Q: What does r2SCAN meta-GGA give for Re substituting for Mo at the Σ5 (310)[001] symmetric tilt grain boundary in bcc Mo (one Re atom per 0.31 nm² of boundary, pulled along its normal at 0 K with the lateral lattice held, 52-site bicrystal 5.2 Å across at its narrowest with boundaries 13 Å apart, strain counted from the clean bicrystal's length) (remark: not fully relaxed)?
A: The largest interstitial hole radius at 15% strain, measured to the nearest atom centre is 2.9 Å and the largest lateral slip between neighbouring atoms (at 15% strain) is 2.1 Å.